First-principles data

Formula  Space group  Case  Theory  Remark  Result
Ni3Te2  P21/m  (010) surface, 3.8 Å film  DFT (PBE)  -  work function 4.65 eV
yttrium niobate (YNbO4)  P2/c, no. 13  neutral vacant O site (VO) (3-fold site), calculated in a cell of 24 atoms  DFT (PBEsol)  -  maximum host-atom displacement 0.209 Å
ordered Zr0.5Ti0.5SeTe  Pm, no. 6  -  DFT-LDA  -  DOS near E_F (about ±0.2 eV) 0.308 states/eV per atom
ordered Sn1.5Ge0.5C  P3m1, no. 156  substitutional N on the C site (NC) (site 2 of 2), doped with 12.5% nitrogen  DFT (PBEsol)  -  length of lattice vector a 3.771 Å; lattice parameter c 9.592 Å; doped-site bond distance d_avg, averaged over the 4 nearest neighbours 2.265 Å; change in average atomic volume 0.885 %
platinum digermanide (PtGe2)  Pnnm, no. 58  (100) surface plane, 5.8 Å thick layer  DFT (PBEsol)  -  work function 4.59 eV
rhodium dioxide (RhO2)  P42/mnm, no. 136  substitutional F on the O site (FO), substitution level 1/16  optB88-vdW  -  DOS near E_F (about ±0.4 eV) 0.569 states/eV per atom
Au5Ag  -  (110) film, about 8 Å thick ({210} on the underlying cubic axes), with Ni for the outermost Au  DFT (PBEsol)  -  net spin moment 0.08 Bohr magnetons per atom
In2AlP3  P3m1  -  PBE0@PBE  -  computed max. energy gap near E_F 2.477 eV; computed E_LUMO − E_HOMO 2.477 eV
InAlSb2  P3m1  (11-20) surface, 8.9 Å film  DFT (PBEsol)  -  average nearest-neighbor distance ⟨d_NN⟩ 2.697 Å; film thickness t from the outermost nuclear positions 7.527 Å; smallest interatomic separation 2.641 Å
YAgIn  I4mm  (110) surface, 9.9 Å film  DFT (PBE)  -  DOS near E_F (about ±0.2 eV) 0.638 states/eV per atom
Sb2SeTe2(010) slab  C2/m, no. 12  4.2 Å thick layer  DFT (PBEsol)  -  average nearest-neighbor distance ⟨d_NN⟩ 2.661 Å; film thickness t from the outermost nuclear positions 3.300 Å; smallest interatomic separation 2.548 Å
ordered KNaSi0.75Ge0.25As2  C2, no. 5  -  TPSS  doubtful  hole effective mass m_h* harmonically averaged over directions 1.351 m0
Ga2AsBi(11-20) slab  R3m, no. 160  8.4 Å thick layer  MACE-MPA-0 (machine-learned potential)  -  specific surface energy 0.32 J/m²
trigonal Te  P3221  -  HSE06 hybrid DFT  -  computed E_LUMO − E_HOMO 0.079 eV
Ni2GeSi  Pmc21  (010) surface, 5.6 Å film  DFT (PBE)  -  DOS near E_F (about ±0.2 eV) 0.654 states/eV per atom
ordered Mg0.5Zn0.5Se  P4/mmm, no. 123  -  optB88-vdW  -  computed bandgap energy 0.00 eV
ordered Al0.2In0.6Ga0.2P  Pm, no. 6  -  r2SCAN+D3(BJ)-ATM  doubtful: it includes the strain energy of another functional's geometry  formation energy -0.44 eV atom⁻¹
ordered In0.5Ga0.5P0.5As0.5  Cm, no. 8  -  optB88-vdW  doubtful: it includes the strain energy of another functional's geometry  formation energy -0.24 eV atom⁻¹
Sn3Se2Te  P-3m1, no. 164  substitutional Bi on the Te site (BiTe), substitution level 1/4  DFT-LDA  -  substitution energy 0.90 eV
lithium hexafluorostannate (Li2SnF6)  P-31m, no. 162  -  RPBE  -  formation energy -2.69 eV atom⁻¹
SnGaAg5Cu  Amm2, no. 38  -  r2SCAN meta-GGA  -  formation energy 0.06 eV atom⁻¹
Al3Ba3SiGe2  R32, no. 155  -  r2SCAN meta-GGA  -  DOS near E_F (about ±0.4 eV) 0.463 states/eV per atom
AsSbSe2Te  R3m, no. 160  isolated sheet, thickness of 2 layers  PBE+D3  doubtful  electron affinity 4.79 eV
Ru2HgSi  P4/mmm  (110) surface, 6.2 Å film  DFT (PBEsol)  -  DOS near E_F (about ±0.2 eV) 1.080 states/eV per atom